First-principles data

- Fe2P-type barium chloride, (10-10) facet, 6.9 Å film: GGA-PBEsol surface energy 0.30 J/m2
- HfZr2MoB8 (#47), neutral missing boron atom (V(B)) (site 1 of 2), 24-atom cell: GGA-PBEsol density of states within about 0.4 eV of the Fermi level 0.189 states/eV per atom
- LiNO2 (#44): GGA-PBEsol (remark: doubtful: it includes the strain energy of another functional's geometry) formation energy -0.98 eV/atom; vs observed: LiNO2 (phase not stated): formation enthalpy = -372.4 kJ/mol (298 K)
- dimanganese phosphide (#189), (10-10) facet, 5.2 Å film: PET-OMat-S (machine-learned potential) surface energy 1.91 J/m2
- LiAgTaNbO6 (R3): GGA-PBEsol density 7.026 g/cm³, mean distance to the nearest neighbour 1.974 Å, lattice constant a 5.348 Å, lattice constant c 13.87 Å, mean distance from Li to its 6 nearest neighbours 2.204 Å, mean distance from Ag to its 6 nearest neighbours 2.512 Å
- AgCd (Pm-3m), (110) surface, 11.7 Å film: r2SCAN meta-GGA work function 4.46 eV
- TiVMo6N8 (P-3m1): MACE-MPA-0 (machine-learned potential) formation energy -0.58 eV/atom
- ordered In0.4Ga0.2Al0.4Sb (#44), (100) facet, 6.8 Å film: GGA-PBE mean distance to the nearest neighbour 2.726 Å, distance between the film's outermost nuclei 5.274 Å, shortest distance between two atoms 2.671 Å
- ordered Ta0.25Nb0.75As0.5P0.5 (#25): MACE-MPA-0 (machine-learned potential) bulk modulus 201 GPa
- TaNbN (#8): PET-OMAD-S (machine-learned potential) shear modulus (Hill average) 115.1 GPa, Young's modulus (Hill average) 299.2 GPa, Poisson's ratio (Hill average) 0.299
- Ti2CrN3 (I4/mmm), (110) surface, 4.2 Å film: DFT-LDA net magnetic moment 0.39 μB/atom
- Ta2NbAl9 (#12), (100) facet, 8.5 Å film: DFT-LDA work function 4.40 eV
- Bi2Sb2SeTe5 (Pm): PET-OMat-S+D3(BJ) (machine-learned potential) volume 31.8 Å³/atom
- TiNbInC (P-6m2), (11-20) surface, 4.7 Å film: GGA-PBEsol (remark: doubtful: it includes the strain energy of another functional's geometry) surface energy 2.37 J/m2
- indium (#139): GGA-PBEsol density of states within about 0.2 eV of the Fermi level 0.425 states/eV per atom, mean Fermi velocity 15.51 10⁵ m/s
- MgCuClBr3 (#8), atomically thin sheet, 1 layer: PBE+D3(BJ) mean distance to the nearest neighbour 2.490 Å, height between the outermost atoms 3.052 Å, lattice constant a 3.600 Å, lattice constant b 6.644 Å
- TiTaAl6 (P4/mmm), neutral Ta vacancy, 32-atom cell, from the pure elements: PET-MAD-S 1.6 (machine-learned potential) formation energy 2.15 eV
- Pt3Pd2 (#12), nickel substitutional on palladium (Ni(Pd)), 1 in 12: r2SCAN+rVV10 (remark: doubtful: it includes the strain energy of another functional's geometry) substitution energy -0.12 eV
- TaSiC2 (#186), bismuth substitutional on silicon (Bi(Si)), 1 in 8: PET-MAD-S 1.6 (machine-learned potential) substitution energy 4.28 eV
- VSnSe3S, atomically thin sheet: GGA-PBE (remark: doubtful: it includes the strain energy of another functional's geometry) energy of mixing from VSnSe4 and VSnS4 as such sheets -6.719 meV/atom
- ZnO, (10-10) film, about 11 Å thick, with Cd for the outermost Zn: PBE0@PBE electron affinity 4.25 eV
- Li16Nb2N8O (#148), neutral copper interstitial (Cu(i)), 27-atom cell: revTPSS theoretical widest gap near the Fermi level 2.178 eV, theoretical gap between filled and empty levels 0.000 eV
- Cs2AuCuO2 (C2/m): r2SCAN meta-GGA theoretical smallest direct gap 1.400 eV
- ordered Ta0.5Nb0.5N (#44), (100) facet, 5.9 Å film: GGA-PBEsol mean distance to the nearest neighbour 2.097 Å, distance between the film's outermost nuclei 4.237 Å, shortest distance between two atoms 2.033 Å